crystal  case  functional  remark  result
As in place of one Rh atom 0.5 Å below the Si-terminated MnP-type RhSi(011) surface  axes b < a < c, As relaxes off the site  r2SCAN+rVV10 on rescaled rev-vdW-DF2 geometries  the same calculation in rev-vdW-DF2 missed its lab check on pure metals; metastable, as the impurity lies lower away from the site  ΔE_sub (As from AsH3(g) − 3/2 H2(g), Rh to Rh(s)) 1.10 eV
contact between two (001) faces of C54-phase TiSi2 with 6.8 interfacial oxygen atoms per square nanometer  layers listed bottom to top, close-packed rows aligned, a < b < c setting  RPBE  the same calculation in r2SCAN missed its lab check; an idealized interface; the parted faces rebuild; a lower structure may exist  separation energy per unit area at the weakest plane 0.95 J/m2
a-InGaZnO4 (cooling rate 3 K/ps)  O atom (of a hydroxyl; neighbours Zn at 2.13 Å (which has 4 O), In at 2.20 Å (6 O), In at 2.20 Å (5 O); H at 0.980 Å; 0.98 Å from the defect) at an O vacancy holding two H (charge +2; as one H on metal and a hydroxyl; the missing O was bonded to 2 In and 1 Ga; nearest metals Ga at 1.9 Å, In at 2.0 Å, In at 2.3 Å, Ga at 3.3 Å and Zn at 3.6 Å)  r²SCAN  not checked against measurements; a learned potential made the glass; without the cell's charged background, about 0.2 eV higher per unit of positive charge; with the core hole its sign may differ  initial-state ΔBE(O 1s) vs. the O mean in the defect-free film 1.38 eV; initial-state O 1s core-level binding energy shift relative to the same atom in the defect-free structure 1.84 eV
BH3* → BH2* + H* on Mo(110) precovered with 2.9 (CH3)3CN/nm²  1.75 nm² of surface per periodic cell  RPBE//rev-vdW-DF2  the barrier may be too high, as the path starts above the reactants' lowest state  activation barrier relative to the adsorbed reactant 0.29 eV; reverse activation barrier from the separately adsorbed products 0.58 eV
reaction Ru(tmm)* → Ru* + tmm* on Ru(0001)  tmm: trimethylenemethane  rev-vdW-DF2  this method puts whole depositions too far uphill  surface reaction energy ΔE, each adsorbate in its own cell -0.32 eV
amorphous In-Ga-Zn oxide (In:Ga:Zn = 2:1:1)  O atom (bonded to 2 In and 2 Zn; 3.48 Å from the defect) at interstitial H (charge -1; as H on metal; nearest metals Zn at 1.7 Å, In at 1.9 Å, In at 2.6 Å, Zn at 2.7 Å and In at 3.0 Å)  r²SCAN  not checked against measurements; a learned potential made the glass; usually not the lowest form at this charge; without the cell's charged background, about 0.2 eV higher per unit of positive charge; with the core hole its sign may differ  initial-state ΔBE(O 1s) vs. the O mean in the defect-free film -0.27 eV; initial-state O 1s core-level binding energy shift relative to the same atom in the defect-free structure 0.00 eV
baddeleyite-type HfO2  P_Hf, most favourable atomic arrangement for each defect charge  DD-r2SCAN  not checked against measurements  ΔV_rel (q = +1, EF = EV) 3.7 Å^3; relaxation volume in charge state +1 with the Fermi level at the conduction band minimum 4.9 Å^3; sensitivity of the defect formation energy to biaxial tensile strain in the (001) plane, charge state +1, electron chemical potential at the VBM 39 meV/%; slope of defect formation energy vs. tensile strain, uniaxial stress along [100], charge +1, Fermi level at the valence band edge -43 meV/%
InP (F-43m) with Si on 6.25% of the P sites (1.2×10²¹ cm⁻³)  periodic array of neutral dopants, at the undoped r2SCAN+rVV10 lattice, no spin-orbit coupling  HSE06 on r2SCAN geometries  not checked against measurements  EV − EF (undoped host with the same number of holes in jellium) 0.289 eV